We ran r2SCAN+rVV10 on CsAgI2 in Cmcm and found that its ΔHf is -1.03 eV atom⁻¹.